Calculated properties

formula, symmetry, system, theory, remark, result
MnFeNi2, Pmmm, "(001) biaxial strain, ε = +1%", MEAM (force field), -, atomic volume 11.7 Å³ per atom
KAuH2O2, Pm, -, PBE, doubtful: it includes the strain energy of another functional's geometry, ΔHf -0.72 eV atom⁻¹